Simulation summary

In9Al2GaAs12 (Cm); PBE+D3(BJ) (remark: doubtful: the cell isn't fully relaxed); ΔH_mix relative to In3AlAs4 (R3m) and In3GaAs4 (R3m) 0.501 meV per atom